Computed values

When Zr<sub>2</sub>HfPdSi<sub>4</sub> (space group #6) (+1.2% [100] uniaxial strain) is calculated with r²SCAN, the maximum first-shell bond length around zirconium is 3.081 Å and the avg. transverse strain ε<sub>T</sub> is -0.485 %.
We ran HSE on Ba<sub>2</sub>HfZrF<sub>12</sub> (space group #21) (+1% (100) biaxial strain) and found that its maximum first-shell bond length around zirconium is 2.230 Å and its out-of-plane strain normal to (100) is -0.434 %.
When MgZrPt4Ga2 (space group Amm2) (+1% biaxial strain in the (001) plane) is calculated with r²SCAN, the maximum first-shell bond length around zirconium is 2.958 Å and the out-of-plane strain normal to (001) is -1.284 %.
When Pb<sub>2</sub>ZrTiO<sub>6</sub> (space group #25) (+1.5% (001) biaxial strain) is calculated with GGA-PBEsol, the maximum first-shell bond length around zirconium is 2.208 Å and the out-of-plane strain normal to (001) is -1.938 %.
When Mg<sub>2</sub>HfZrN<sub>4</sub> (space group #10) (+2% (001) biaxial strain) is calculated with HSE, the maximum first-shell bond length around zirconium is 2.227 Å and the out-of-plane strain normal to (001) is -0.654 %.
When orthorhombic-I ZrO2 (space group Pbca) is calculated with r²SCAN, the maximum first-shell bond length around zirconium is 2.233 Å.
When HfZr<sub>2</sub>N (space group #71) (+0.75% (001) biaxial strain) is calculated with r²SCAN, the maximum first-shell bond length around zirconium is 2.274 Å and the out-of-plane strain normal to (001) is -0.459 %.
We ran r²SCAN on Hf<sub>2</sub>ZrTiN<sub>4</sub> (space group #12) (+2% [100] uniaxial strain) and found that its maximum first-shell bond length around zirconium is 2.289 Å and its avg. transverse strain ε<sub>T</sub> is -0.510 %.
We ran r²SCAN on ZrNbCu2Sn4 (space group Cm) (at 4 GPa) and found that its maximum first-shell bond length around zirconium is 3.142 Å and its volume change is -3.322 %.
We ran r²SCAN on Zr<sub>3</sub>NiO (space group #63) (-3% (001) biaxial strain) and found that its maximum first-shell bond length around zirconium is 2.353 Å and its out-of-plane strain normal to (001) is 2.357 %.
When CuZr (space group #8) (-4.5% [001] uniaxial strain) is calculated with r²SCAN, the maximum first-shell bond length around zirconium is 3.425 Å and the avg. transverse strain ε<sub>T</sub> is 1.945 %.
We ran r²SCAN on ZrPd<sub>2</sub>NiSi<sub>4</sub> (space group #6) (+1.5% (100) biaxial strain) and found that its maximum first-shell bond length around zirconium is 3.264 Å and its out-of-plane strain normal to (100) is -1.876 %.
When Ge2ZrF8 (space group C2/m) (+0.5% uniaxial strain along [010]) is calculated with r²SCAN+rVV10, the maximum first-shell bond length around zirconium is 2.036 Å and the avg. transverse strain ε<sub>T</sub> is -0.037 %.
When HfZrTiTe<sub>6</sub> (space group #8) (+2% [010] uniaxial strain) is calculated with r²SCAN+D3(BJ), the maximum first-shell bond length around zirconium is 2.905 Å and the avg. transverse strain ε<sub>T</sub> is -0.486 %.
We ran r²SCAN on ZrTi<sub>2</sub>MoZn<sub>2</sub> (space group #65) (+1.5% [001] uniaxial strain) and found that its maximum first-shell bond length around zirconium is 3.347 Å and its avg. transverse strain ε<sub>T</sub> is -0.622 %.
When Zr<sub>2</sub>CoNi (space group #38) (-3% [001] uniaxial strain) is calculated with r²SCAN, the maximum first-shell bond length around zirconium is 2.724 Å and the avg. transverse strain ε<sub>T</sub> is 1.407 %.
We ran r²SCAN on Zr<sub>5</sub>VC<sub>6</sub> (space group #12) (-1.5% (001) biaxial strain) and found that its maximum first-shell bond length around zirconium is 2.375 Å and its out-of-plane strain normal to (001) is 0.782 %.
When HfZrTi<sub>2</sub>Nb<sub>4</sub>Ge<sub>4</sub> (space group #38) (16 GPa) is calculated with r²SCAN, the maximum first-shell bond length around zirconium is 2.676 Å and the volume change is -8.382 %.
We ran r²SCAN on Zr<sub>2</sub>TiWN<sub>4</sub> (space group #12) (-1.5% (100) biaxial strain) and found that its maximum first-shell bond length around zirconium is 2.266 Å and its out-of-plane strain normal to (100) is 1.399 %.
We ran r²SCAN+D3(BJ) on Hf2ZrSnS8 (space group P1) (at 1.5 GPa) and found that its maximum first-shell bond length around zirconium is 2.615 Å and its volume change is -4.161 %.
When ZrSnPt<sub>2</sub>Se<sub>8</sub> (space group #1) is calculated with r²SCAN+rVV10, the maximum first-shell bond length around zirconium is 2.808 Å.
When Hf<sub>4</sub>Zr<sub>2</sub>FeAs<sub>2</sub> (space group #38) (-2% [010] uniaxial strain) is calculated with r²SCAN, the maximum first-shell bond length around zirconium is 2.556 Å and the avg. transverse strain ε<sub>T</sub> is 0.676 %.
We ran r²SCAN on HfZr2PtAu2Al3 (space group Amm2) and found that its maximum first-shell bond length around zirconium is 3.548 Å.
We ran GGA-PBEsol on Zr<sub>2</sub>TiBi (space group #63) (-1.5% [001] uniaxial strain) and found that its maximum first-shell bond length around zirconium is 3.395 Å and its avg. transverse strain ε<sub>T</sub> is 0.691 %.
We ran r²SCAN on Zr6FeCd5 (space group Immm) (at 4 GPa) and found that its maximum first-shell bond length around zirconium is 3.221 Å and its volume change is -3.514 %.
We ran GGA-PBEsol on Zr3Co3Zn2Hg (space group Amm2) and found that its maximum first-shell bond length around zirconium is 3.009 Å.
When ZrNiGe (space group #62) (-1% [010] uniaxial strain) is calculated with r²SCAN, the maximum first-shell bond length around zirconium is 3.516 Å and the avg. transverse strain ε<sub>T</sub> is 0.302 %.
When Zr<sub>2</sub>TiPtSe<sub>8</sub> (space group #10) (1 GPa) is calculated with r²SCAN+D3(BJ), the maximum first-shell bond length around zirconium is 2.686 Å and the volume change is -2.856 %.
When Zr<sub>3</sub>Ti<sub>3</sub>N (space group #1) is calculated with r²SCAN, the maximum first-shell bond length around zirconium is 2.257 Å.
When ordered Hf<sub>0.75</sub>Zr<sub>0.25</sub>O<sub>2</sub> (space group #38) (+1% (001) biaxial strain) is calculated with r²SCAN, the maximum first-shell bond length around zirconium is 2.081 Å and the out-of-plane strain normal to (001) is -0.416 %.
We ran r²SCAN on Zr<sub>4</sub>HfTaMo<sub>2</sub>C<sub>8</sub> (space group #12) (+1% (001) biaxial strain) and found that its maximum first-shell bond length around zirconium is 2.347 Å and its out-of-plane strain normal to (001) is -0.595 %.